In3GaTeSe3 [P3m1], Si substituting for In (next to 1 In and 3 Te), 1 in 12; PBE+D3(BJ); a-axis lattice constant: 4.024 angstrom; mean distance between the dopant and its 4 nearest neighbours: 2.612 angstrom; ΔV/V (per-atom volumes): -1.657 %